DFT (r2SCAN) gives P trapped at a vacancy of Ti in TiSi2 (Cmcm) (remark: not checked against measurements; the lowest interstitial has a host atom off its site, which may take a high barrier to reach; in the undisturbed crystal it would dissolve less, bind to vacancies more strongly and perhaps move faster) a log10 of the vacancies per host atom needed to trap half of the P (100 °C) of -38.2, a log10 of the vacancies per host atom needed to trap half of the P (400 °C) of -21.2 and a log10 of the vacancies per host atom needed to trap half of the P (800 °C) of -13.3.
DFT (r2SCAN) gives the V_Al–P complex in tetragonal TiAl₃ (titanium trialuminide) (I4/mmm, #139) (lowest-energy Al site) (remark: not checked against measurements) a log10 of the vacancies per host atom needed to trap half of the P (100 °C) of -60.8, a log10 of the vacancies per host atom needed to trap half of the P (400 °C) of -34.0 and a log10 of the vacancies per host atom needed to trap half of the P (800 °C) of -21.6.
DFT (r2SCAN) predicts that the V_Zr–P complex in orthorhombic ZrSi₂ (zirconium disilicide) (Cmcm, #63) (remark: not checked against measurements) has a log10 of the vacancies per host atom needed to trap half of the P (100 °C) of -32.8, a log10 of the vacancies per host atom needed to trap half of the P (400 °C) of -18.3 and a log10 of the vacancies per host atom needed to trap half of the P (800 °C) of -11.5.
PBEsol on rescaled r2SCAN geometries gives the V_Ta–P complex in hexagonal TaSi₂ (tantalum disilicide) (P6₂22, #180) (remark: not checked against measurements) a log10 of the vacancies per host atom needed to trap half of the P (100 °C) of -44.7, a log10 of the vacancies per host atom needed to trap half of the P (400 °C) of -25.4 and a log10 of the vacancies per host atom needed to trap half of the P (800 °C) of -16.5.
DFT (r2SCAN) predicts that the V_Ti–P complex in cubic TiC (titanium carbide) (Fm-3m, #225) (remark: not checked against measurements; the lowest interstitial has a host atom off its site, which may take a high barrier to reach; in the undisturbed crystal it would dissolve less, bind to vacancies more strongly and perhaps move faster; the lone vacancy reconstructs, with host C displaced off the lattice sites) has a log10 of the vacancies per host atom needed to trap half of the P (100 °C) of -74.5, a log10 of the vacancies per host atom needed to trap half of the P (400 °C) of -41.0 and a log10 of the vacancies per host atom needed to trap half of the P (800 °C) of -25.5.
DFT (r2SCAN) predicts that the V_Ti–P complex in tetragonal AlTiN₂ (I4₁/amd, #141) (remark: not checked against measurements; the small cell strains the interstitial, raising its energy; the lone vacancy reconstructs, with one Al atom moved from its own site to a site of Ti) has a log10 of the vacancies per host atom needed to trap half of the P (100 °C) of -47.5, a log10 of the vacancies per host atom needed to trap half of the P (400 °C) of -26.5 and a log10 of the vacancies per host atom needed to trap half of the P (800 °C) of -16.8.
RPBE on rescaled r2SCAN geometries predicts that the V_Ni–P complex in orthorhombic Ni₂Si (dinickel silicide) (Pnma, #62) (lowest-energy Ni site) (remark: not checked against measurements; the lowest interstitial has a host atom off its site, which may take a high barrier to reach; in the undisturbed crystal it would dissolve less, bind to vacancies more strongly and perhaps move faster; includes the vacancy's move to another kind of site) has a log10 of the vacancies per host atom needed to trap half of the P (100 °C) of -30.2, a log10 of the vacancies per host atom needed to trap half of the P (400 °C) of -17.0 and a log10 of the vacancies per host atom needed to trap half of the P (800 °C) of -10.9.